Calculated properties

| Compound | Case | Method | Remark | 121Sb isotropic hyperfine interaction at the main spin-bearing atom, charge state -1 [MHz] |
|---|---|---|---|---|
| Sb-for-Ge substitution at the (Ge2O)≡Ge• dangling-bond site near Al2O3 on Ge(001) | top interface Al2O3/Ge(001), no. 1, 0.8 Å on the Ge side | HSE06 hybrid DFT | one site in one model; this method missed its lab check | -187.7 |